Crystal  Case  Theory  Remark  Result
α-cristobalite SiO$_{2}$(101) slab bearing 4.9 single silanols (≡Si-OH) per square nanometer of surface  band of the O-C stretch of CH3 bonded to O (mixed with the skeletal bend at Si bonded to C and three O; 2 modes per cell) at the reacting site after the step O-H* + SiPh(OMe)3 → O-SiPh(OMe)2* + MeOH, 1.6 nm² cell  rev-vdW-DF2  not checked against measurements; the product may have lower forms  infrared intensity (per cell, field normal to the surface) 9.6 km/mol
the gas-phase oxygen transfer Co(CO)2(NO) + N2O → CoO(CO)2(NO) + N2  -  ωB97M-V on a saddle from the learned potential OrbMol-v2  not checked against measurements; DFT didn't confirm this saddle; spin-contaminated  transition-state electronic energy relative to the separated reactants (singlet path) 172.7 kJ/mol; transition-state electronic energy relative to the separated reactants (triplet path, step 2 of 2) 88.0 kJ/mol
an isolated pair of neutral Sc and Ti atoms  lowest electronic state found, head-on collision, by centre-of-mass energy  scalar-relativistic Hartree-Fock  not checked against measurements  distance of closest approach (at 10 eV) 1.562 Å; distance of closest approach (at 30 eV) 1.247 Å; distance of closest approach (at 100 eV) 0.944 Å; distance of closest approach (at 300 eV) 0.708 Å; distance of closest approach (at 1000 eV) 0.487 Å; distance of closest approach (at 3000 eV) 0.3251 Å
gaseous GeH2F2  -  PBE0-D3(BJ)  -  dipole moment 2.71 D; HOMO energy -10.07 eV; calculated HOMO-LUMO gap 9.62 eV; zero-point energy 53.7 kJ/mol; standard entropy at 298 K 277 J/(mol K); harmonic wavenumber of the strongest infrared band 717 cm-1